Computed values

Compound	Symmetry	System	Functional	Remark	Maximum zone-center phonon frequency (no LO-TO splitting) [cm-1]
HfSn2S4Se2	No. 164	-	BEEF-vdW	without LO-TO splitting	320
ordered Cd0.25Hg0.75O	No. 6	-1% (010) biaxial strain	rVV10	without LO-TO splitting	535